Simulation summary

formula & method & remark & segregation energy from the Cu lattice interior, most stable bulk site as reference (negative = stable segregation) [eV] \\
\hline
diffusion of Fe along the fcc Cu Σ5 (210)[001] symmetric tilt GB & RPBE & the same calculation in r2SCAN missed its lab check & -0.02 \\